Simulation summary

According to DD-PBE0 on HSE06 geometries, the La_Hf–Ti_Hf pair in ordered Hf0.5Zr0.5O2 (space group No. 7) (polar orthorhombic phase, Hf and Zr in alternate (001) planes, charge 0, spin 1/2, about C1 symmetry, nucleus: Zr with 7 O at 2.03 to 2.24 Å, 3.21 Å from the atom with the most spin) (remark: not checked against measurements; a lower, rearranged state exists) has a quadrupolar coupling constant of ⁹¹Zr of -31.1 MHz.
At the r2SCAN on HSE06 geometries level, the Cl_O–Hf_Zr pair in monoclinic O2Zr (space group No. 14) (charge 0, spin 1/2, on the O site with 3 Zr at a mean 2.09 Å, about C1 symmetry, nucleus: Zr with 7 O at 2.06 to 2.29 Å, 3.12 Å from the atom with the most spin) (remark: not checked against measurements) shows a quadrupolar coupling constant of ⁹¹Zr of -8.28 MHz.